Formula	System	Theory	Remark	Greatest recoil energy of any of the slab's Al atoms [eV]	Greatest recoil energy of any of the slab's O atoms [eV]	Greatest recoil energy of any of the slab's H atoms [eV]
α-Al₂O₃(0001), hydroxylated (bridging OH: 15.3 per nm²)	one impact of a neutral 50 eV Ar atom, normal incidence, b(H) = 1.44 Å and b(O) = 0.95 Å, with H 0.8 Å above the top and O at it, T_s = 0 K	r2SCAN molecular dynamics	the total energy wasn't well conserved; one trajectory, not a mean	3.69	9.78	1.28